Computed values

When RuIr4 (space group R-3m) is calculated with optPBE-vdW, the density of states N(E) averaged over approximately E_F ± 0.2 eV is 0.924 states/eV per atom.
When a (10-10) film of Cs₂CaCdI₆ (thickness t ≈ 7 Å) is calculated with r2SCAN meta-GGA, the calculated lowest direct bandgap is 3.032 eV.